We ran r²SCAN on Pt substituting for Si at an undissociated 60° dislocation in cubic Si (Fd-3m, #227) (Burgers vector 1/2⟨110⟩, line along ⟨110⟩, glide plane (111), core structure: glide set, with a 5/7 ring and its core atoms paired along the line, one defect per 15.4 Å of line) (remark: this method missed its lab check) and found that its dislocation binding energy for a Fermi level 0.21 eV above the valence band maximum, positive if attractive is 1.61 eV and its dislocation binding energy for a Fermi level 0.34 eV above the valence band maximum, positive if attractive is 1.65 eV.